DFT results

| formula | space group | system | functional | remark | result | lab value |
|---|---|---|---|---|---|---|
| RuNi<sub>2</sub>Cu | R3m, #160 | - | MACE-MPA-0 (machine-learned potential) | - | volume 12.1 Å³ per atom | - |
| GeSb<sub>2</sub>S<sub>2</sub>Te<sub>2</sub> | Imm2, #44 | - | PBEsol | - | calculated bandgap 0.00 eV | - |
| HfB12 | Fm-3m | - | rSCAN | - | near-Fermi-level density of states (DOS, window half-width ≈ 0.4 eV) 0.092 states/eV per atom | - |
| O1-NiO2 | P-3m1 | +1% biaxial strain in the (0001) plane, other dimensions held | r2SCAN | - | calculated bandgap 1.20 eV | - |
| InGaS2 | - | sheet, on the lattice of InGaSe2 | GLLB-SC | doubtful | reciprocal of the direction-averaged inverse hole effective mass 2.451 mₑ | - |
| Sn<sub>3</sub>SeTe<sub>2</sub> | P-3m1, #164 | - | PET-OMAD-S (machine-learned potential) | - | lowest optical phonon frequency at Γ (imaginary shown as negative) 28.82 cm^-1 | - |
| Ag<sub>2</sub>TaNbO<sub>6</sub> | R3, #146 | - | CHGNet 0.3.0 (machine-learned potential) | - | volume 12.7 Å³ per atom | - |
| ordered W<sub>0.5</sub>Mo<sub>0.5</sub>S<sub>2</sub> | - | 2D sheet, in-plane ε<sub>xx</sub> = ε<sub>yy</sub> = -1% | MACE-MPA-0+D3(BJ) (machine-learned potential) | without LO-TO splitting | ω<sub>max</sub>(Γ) 459 cm^-1 | - |
| FeZnTi2O6 | P1 | - | r2SCAN | - | magnetic moment 0.40 Bohr magnetons per atom | - |
| ordered Mg<sub>0.5</sub>Zn<sub>0.5</sub>O | P-6m2, #187 | under biaxial strain of -2.25% in the (10-10) plane | rigid-ion Morse (force field) | - | volume 10.8 Å³ per atom | - |
| Ge<sub>9</sub>Si<sub>2</sub>C<sub>5</sub> | Pm, #6 | - | vdW-DF-cx | - | near-Fermi-level density of states (DOS, window half-width ≈ 0.4 eV) 0.279 states/eV per atom | - |
| In<sub>2</sub>GaP<sub>3</sub> | Imm2, #44 | uniaxial [100] strain of +0.75% | HSE06@PBE | - | calculated bandgap 1.80 eV | - |
| RuPbS<sub>4</sub> | Cmmm, #65 | under an applied pressure of 2.5 GPa | PBEsol | - | volume 20.8 Å³ per atom | - |
| Ti<sub>3</sub>VO<sub>8</sub> | Cm, #8 | - | PBEsol | - | volume 11.7 Å³ per atom | - |
| cubic Y2O3 | Ia-3 | - | PBE | - | calculated bandgap 4.28 eV | band gap 5.6 eV (cubic) |
| Pt4GeSi3 | P21/m | - | PBE | - | near-Fermi-level density of states (DOS, window half-width ≈ 0.4 eV) 0.258 states/eV per atom | - |
| Ti<sub>2</sub>Te<sub>3</sub> | P-31c, #163 | uniaxial [0001] strain of -0.8% | r2SCAN | - | near-Fermi-level density of states (DOS, window half-width ≈ 0.4 eV) 0.730 states/eV per atom; strain energy per atom 0.437 meV/atom; applied uniaxial stress (σ > 0 for tension) -0.588 GPa | - |
| VWC<sub>2</sub> | Pmm2, #25 | under biaxial strain of -4.5% in the (001) plane | PBEsol | - | near-Fermi-level density of states (DOS, window half-width ≈ 0.2 eV) 0.607 states/eV per atom; mean Fermi speed 3.421 10⁵ m/s; strain energy per atom 101.5 meV/atom; average in-plane stress (σ<sub>xx</sub> + σ<sub>yy</sub>)/2 (tensile > 0) -40.48 GPa | - |
| CdGa5P4 | R3m | - | GFN1-xTB (tight binding) | - | volume 25.7 Å³ per atom | - |
| Lu<sub>4</sub>Mn<sub>5</sub>Fe<sub>3</sub> | P6<sub>3</sub>/mmc, #194 | - | PBE | - | magnetic moment 0.46 Bohr magnetons per atom | - |
| NbW<sub>2</sub>MoSe<sub>8</sub> | P-6m2, #187 | under biaxial strain of -3% in the (0001) plane | PBE+D3(BJ) | - | strain energy per atom 26.59 meV/atom; average in-plane stress (σ<sub>xx</sub> + σ<sub>yy</sub>)/2 (tensile > 0) -7.235 GPa | - |
| Ga<sub>4</sub>AsSb<sub>2</sub>P | Pm, #6 | with the lattice vectors of In<sub>4</sub>AsSb<sub>2</sub>P | PBEsol+D3(BJ) | doubtful | near-Fermi-level density of states (DOS, window half-width ≈ 0.2 eV) 0.076 states/eV per atom | - |
| InGaAsSb | Pmm2, #25 | under biaxial strain of -1.5% in the (010) plane | SCAN | - | volume 27.9 Å³ per atom | - |
| high-temperature hexagonal cesium copper trichloride | P6<sub>3</sub>/mmc, #194 | - | PBE | - | magnetic moment 0.20 Bohr magnetons per atom | - |